Computed values

NaHg2GaS4 (space group I-42m), biaxially strained by +1.5% in the (001) plane; SOGGA; hole mass (harmonic mean over directions): 0.310 m_e; energy relative to the unstrained cell: 1.197 meV/atom; mean in-plane stress, positive in tension: 0.539 GPa
Rb2VBr5 (space group I4mm), -0.8% uniaxial strain along [001]; WC (remark: doubtful: the average over energy may be far from the value at the Fermi level itself, and can even change the other way); density of states within about 0.2 eV of the Fermi level: 0.819 states/eV per atom
AlBiS (space group Cmc21); DFT (r2SCAN); longest distance from Al to its first shell of neighbours: 2.359 Å
BeHg3S4 (space group P-43m); BLYP; longitudinal speed of sound in a polycrystal: 3.550 km/s; transverse speed of sound in a polycrystal: 1.865 km/s; elastic Debye temperature: 213.6 K
Pt4CoNi5 (space group P4/mmm); DFT (r2SCAN); density of states within about 0.2 eV of the Fermi level: 1.053 states/eV per atom; spin polarisation near the Fermi level: -65.80 %; largest spin moment on one atom: 2.076 μB; orbital moment of the most magnetic element: 0.089 μB
Sr2Mn3Bi2O2 (space group I4/mmm), AFM, alternating (100) planes; hybrid DFT (HSE06); net magnetic moment: 0.00 μB/atom
Pb2AgCuS2F2 (space group P-4m2); AM05; formation energy: -1.09 eV/atom
La2AgGa (space group Fm-3m); PET-OMAD-S (machine-learned potential); longitudinal speed of sound in a polycrystal: 2.937 km/s; transverse speed of sound in a polycrystal: 0.952 km/s; elastic Debye temperature: 108.8 K
Ca2Ag (space group Pnma); DFT (PBEsol); computed band gap: 0.00 eV
CoNiAgCu (space group Pmm2); EAM (force field); volume: 13.1 Å³/atom
SrMgIn2Ga2 (space group P-3m1); DFT (PBEsol); volume: 23.6 Å³/atom
AlBPSb (space group Pm); MACE-MPA-0 (machine-learned potential); bulk modulus: 79 GPa
MgTiAg4 (space group Cmmm), -1.5% uniaxial strain along [100]; DFT (r2SCAN); lattice constant a: 4.734 Å; lattice constant b: 8.927 Å; lattice constant c: 4.818 Å; density: 8.214 g/cm³; mean distance to the nearest neighbour: 2.783 Å; shortest distance from Ag to its first shell of neighbours: 2.777 Å
VWMoMn (space group P42/mmc), +1% uniaxial strain along [001]; DFT (r2SCAN); mean transverse strain: -0.232 %
Ta2MoPt (space group P4/mmm); r²SCAN+SOC; formation energy: -0.40 eV/atom
Na3TaF8 (space group C2/c), under 4 GPa; evGW0@PBEsol; computed smallest direct gap: 10.17 eV
Cu2HgGeSe2Te2 (space group Amm2), +1.2% uniaxial strain along [100]; PET-OMAD-S+D3(BJ) (machine-learned potential); volume: 24.5 Å³/atom
Cu6AgAuZn4 (space group I4/mmm); DFT (r2SCAN); density of states within about 0.4 eV of the Fermi level: 0.261 states/eV per atom
IrCuO4 (space group I41md); PBEsol+SOC; density of states within about 0.4 eV of the Fermi level: 0.598 states/eV per atom
Y5CSe4 (space group I4/m); DFT (LDA); density of states within about 0.2 eV of the Fermi level: 0.419 states/eV per atom
Ba2Ca2ZnCu (space group Pm), on the lattice of Ba2Ca2ZnCd; DFT (PBEsol); density of states within about 0.2 eV of the Fermi level: 1.077 states/eV per atom
HgWO4 (space group Cmcm); DFT (PBEsol); lowest optical phonon at the zone centre (negative if imaginary): -144.8 cm⁻¹; mean electronic relative permittivity: 9.200; long-wavelength refractive index (mean over directions): 3.033
Li9BiSb2 (space group Immm), -1.5% biaxial strain in the (001) plane; hybrid DFT (HSE06); computed smallest direct gap: 1.131 eV; hole mass (harmonic mean over directions): 0.254 m_e; energy relative to the unstrained cell: 2.363 meV/atom; mean in-plane stress, positive in tension: -1.477 GPa
BiSbTe2O7 (space group C2); DFT (PBEsol); volume: 15.8 Å³/atom